{"formula": "CsSnBr3", "sg": "P21/c", "xc": "r2SCAN+rVV10", "D_calc [g/cm^3]": 4.30, "formation energy ΔEcp relative to the most competing phases [meV atom⁻¹]": 0, "cohesion energy [eV/atom]": 3.09}
{"formula": "Ba3O(CO4)", "sg": "C2/m", "xc": "r2SCAN", "D_calc [g/cm^3]": 5.93, "cohesion energy [eV/atom]": 5.64}
{"formula": "Nd2HgO4", "sg": "C2/m", "xc": "r2SCAN+rVV10", "D_calc [g/cm^3]": 7.96, "formation energy ΔEcp relative to the most competing phases [meV atom⁻¹]": -65}
{"formula": "InAsO4·H2O", "sg": "P-1", "xc": "r2SCAN+rVV10", "D_calc [g/cm^3]": 4.68, "formation energy ΔEcp relative to the most competing phases [meV atom⁻¹]": -4, "cohesion energy [eV/atom]": 4.20, "lab value": "InAsO4(H2O) (triclinic): density 4.598 g/cm³ (calculated from X-ray cell)"}